Calculated properties

Calculations on silver interstitial near the heterointerface of an amorphous HfO2 film on amorphous InGaZn4O7 (located 3.7 Å inside the amorphous InGaZn4O7 layer from interface 2, coordinated by 4 O at charge +5 and by 3 O + 3 Zn at charge +1) with hybrid DFT (HSE06) (remark: one site in one model; includes a wider rearrangement of the stack; involves a charge at which the stack's own anions bond to each other; the defect moves or rebonds away from this site; its depth differs with its charge) yield an ε(+3/+1) − E_VBM, a-InGaZn4O7 of 1.12 eV, a (+3/+1) charge transition level below the CBM of amorphous InGaZn4O7 of 1.36 eV, an ε(+3/+1) − E_VBM, a-HfO2 of 1.14 eV and a (+3/+1) charge transition level below the CBM of amorphous HfO2 of 4.41 eV.
Calculations on carbon interstitial near the heterointerface of an amorphous Al2O3 film on amorphous InGaZn4O7 (located 1.8 Å inside the amorphous InGaZn4O7 layer from interface 1, coordinated by 3 O at charge +4 and by 1 O + 2 Zn at charge 0) with hybrid DFT (HSE06) (remark: one site in one model; one charge is only metastable; not converged with the cell's size; its depth differs with its charge; this method missed its lab check) yield an ε(+2/+1) − E_VBM, a-InGaZn4O7 of 4.03 eV, a (+2/+1) charge transition level below the CBM of amorphous InGaZn4O7 of -1.56 eV, an ε(+2/+1) − E_VBM, a-Al2O3 of 3.83 eV and a (+2/+1) charge transition level below the CBM of amorphous Al2O3 of 1.61 eV.